Computed values

We ran DFT (r2SCAN) on P trapped at a vacancy of W in WSi2 [I4/mmm] (P next to 7 Si and 1 W) and found that its vibrational energy ħω of P in the fixed host (lowest of three modes) is 33 meV, its vibrational energy ħω of P in the fixed host (middle of three modes) is 36 meV and its vibrational energy ħω of P in the fixed host (highest of three modes) is 41 meV.